First-principles data

r2SCAN+rVV10 gives a Bi (0001)/TiSi<sub>2</sub> (010) (C49 type) stack a work of interfacial separation per unit area of 0.83 J/m2, a Young's contact angle of 0 degrees and an interface distance d<sub>int</sub> of 2.30 Å.